Calculated properties

[binary-encounter-Bethe (BEB) theory on G0W0 levels//ωB97X-D3(BJ)] gaseous NbF, name: niobium monofluoride (remark: not checked against measurements): Maxwell-averaged electron ionisation rate coefficient ⟨σv⟩ at Te = 2 eV = 1.1e-15 m³/s, Maxwell-averaged electron ionisation rate coefficient ⟨σv⟩ at Te = 3 eV = 5.4e-15 m³/s, Maxwell-averaged electron ionisation rate coefficient ⟨σv⟩ at Te = 5 eV = 2.2e-14 m³/s, Maxwell-averaged electron ionisation rate coefficient ⟨σv⟩ at Te = 10 eV = 7.7e-14 m³/s
[binary-encounter-Bethe (BEB) theory on G0W0 levels//ωB97X-D3(BJ)] gaseous Ni(OMe)2, name: dimethoxonickel (remark: not checked against measurements): Maxwell-averaged electron ionisation rate coefficient ⟨σv⟩ at Te = 2 eV = 2.9e-16 m³/s, Maxwell-averaged electron ionisation rate coefficient ⟨σv⟩ at Te = 3 eV = 2.3e-15 m³/s, Maxwell-averaged electron ionisation rate coefficient ⟨σv⟩ at Te = 5 eV = 1.5e-14 m³/s, Maxwell-averaged electron ionisation rate coefficient ⟨σv⟩ at Te = 10 eV = 8.3e-14 m³/s
[binary-encounter-Bethe (BEB) theory on Hartree-Fock orbitals with an ωB97M-V threshold] gaseous VMe4, name: tetramethylvanadium (remark: not checked against measurements): Maxwell-averaged electron ionisation rate coefficient ⟨σv⟩ at Te = 2 eV = 3.9e-16 m³/s
[binary-encounter-Bethe (BEB) theory on Hartree-Fock orbitals with an ωB97M-V threshold] gaseous Zr(SiMe3)(OMe)3, name: trimethoxo(trimethylsilyl)zirconium (remark: not checked against measurements): Maxwell-averaged electron ionisation rate coefficient ⟨σv⟩ at Te = 2 eV = 1.1e-15 m³/s, Maxwell-averaged electron ionisation rate coefficient ⟨σv⟩ at Te = 3 eV = 6.9e-15 m³/s, Maxwell-averaged electron ionisation rate coefficient ⟨σv⟩ at Te = 5 eV = 4e-14 m³/s, Maxwell-averaged electron ionisation rate coefficient ⟨σv⟩ at Te = 10 eV = 2e-13 m³/s
[binary-encounter-Bethe (BEB) theory on Hartree-Fock orbitals with an ωB97M-V threshold] gaseous Hf(NHMe)(NMe2)3, name: tris(dimethylamido)(methylamido)hafnium (remark: not checked against measurements): Maxwell-averaged electron ionisation rate coefficient ⟨σv⟩ at Te = 2 eV = 1.2e-15 m³/s, Maxwell-averaged electron ionisation rate coefficient ⟨σv⟩ at Te = 3 eV = 7.6e-15 m³/s, Maxwell-averaged electron ionisation rate coefficient ⟨σv⟩ at Te = 5 eV = 4.4e-14 m³/s, Maxwell-averaged electron ionisation rate coefficient ⟨σv⟩ at Te = 10 eV = 2.2e-13 m³/s
[binary-encounter-Bethe (BEB) theory on Hartree-Fock orbitals with an ωB97M-V threshold] gaseous CuO2, name: copper dioxide (remark: not checked against measurements; its ionization threshold is unsure; a ground state's spin is unsure): Maxwell-averaged electron ionisation rate coefficient ⟨σv⟩ at Te = 2 eV = 4.6e-17 m³/s, Maxwell-averaged electron ionisation rate coefficient ⟨σv⟩ at Te = 3 eV = 4.9e-16 m³/s, Maxwell-averaged electron ionisation rate coefficient ⟨σv⟩ at Te = 5 eV = 4.1e-15 m³/s
[binary-encounter-Bethe (BEB) theory on G0W0 levels//ωB97X-D3(BJ)] gaseous TiCl(OEt), name: chloro(ethoxo)titanium (remark: not checked against measurements): Maxwell-averaged electron ionisation rate coefficient ⟨σv⟩ at Te = 2 eV = 5.5e-16 m³/s, Maxwell-averaged electron ionisation rate coefficient ⟨σv⟩ at Te = 3 eV = 3.8e-15 m³/s, Maxwell-averaged electron ionisation rate coefficient ⟨σv⟩ at Te = 5 eV = 2.3e-14 m³/s, Maxwell-averaged electron ionisation rate coefficient ⟨σv⟩ at Te = 10 eV = 1.1e-13 m³/s
[binary-encounter-Bethe (BEB) theory on G0W0 levels//ωB97X-D3(BJ)] gaseous SnCl3(NiPr2), name: trichloro(diisopropylamido)tin (remark: not checked against measurements): Maxwell-averaged electron ionisation rate coefficient ⟨σv⟩ at Te = 2 eV = 6.2e-16 m³/s, Maxwell-averaged electron ionisation rate coefficient ⟨σv⟩ at Te = 3 eV = 5.7e-15 m³/s, Maxwell-averaged electron ionisation rate coefficient ⟨σv⟩ at Te = 5 eV = 4.1e-14 m³/s, Maxwell-averaged electron ionisation rate coefficient ⟨σv⟩ at Te = 10 eV = 2.3e-13 m³/s